crystal, symmetry, system, theory, result
Ni4AgCuIn2, Pm, -, PET-OMat-S (machine-learned potential), volume 14.1 Å³/atom
NbAl₃, I4/mmm, same cell size and shape as MoAl₃, PBEsol, density of states within about 0.2 eV of the Fermi level 0.123 states/eV per atom